Computed values

cleavage of SiH3Cl* into SiH3* and Cl* on the (111) face of Ni/Si-terminated NiSi predosed with 1.9 Me-amd per square nanometre, 1.54 nm² cell, Me-amd: N,N'-dimethylacetamidinate; harmonic transition-state theory on optB88-vdW//rev-vdW-DF2 (remark: the same calculation in rev-vdW-DF2 missed its lab check on clean surfaces' barriers; the layer rearranges into a higher form than its reference, and a lower one may exist; the saddle has no imaginary mode on a rigid slab; the search may have missed a lower arrangement of the layer; a lower path, on which other bonds change too, may exist; the barrier may be too low, as DFT didn't follow the whole path; getting through the layer probably has a higher barrier); common logarithm of the rate constant of the back reaction in s⁻¹ per site, at 300 °C and unit coverages: -0.2
reaction Ru(cyclo[C(CH2CH2)CHCHCHCH])(EtCp)* → Ru(EtCp)* + cyclo[C(CH2CH2)CHCHCHCH]* on Al/Ru-terminated RuAl(110); harmonic transition-state theory on rev-vdW-DF2 (remark: this method missed its lab check on barriers); common logarithm of the rate constant of the back reaction in s⁻¹ per site, at 300 °C and unit coverages: 1.7
reaction Ru(Cp)* → Ru(cyclo[CCHCHCHCH])* + H* on Ru(0001) precovered with 3.9 O per nm², simulation cell of 1.02 nm² in the surface plane; harmonic transition-state theory on RPBE//rev-vdW-DF2 (remark: an adsorbate's ring lies on the surface, and has nearly left its metal); common logarithm of the rate constant of the back reaction in s⁻¹ per site, at 300 °C and unit coverages: 13.1
loss of the CH3CH(CH2)CH3 ligand from adsorbed Cu(CH3CH(CH2)CH3), leaving Cu* and CH3CH(CH2)CH3* on Al/Cu-terminated θ-CuAl2(101); harmonic transition-state theory on RPBE//rev-vdW-DF2 (remark: the surface itself rearranges; only an estimate, as no saddle converged); common logarithm of the rate constant of the back reaction in s⁻¹ per site, at 300 °C and unit coverages: 9.4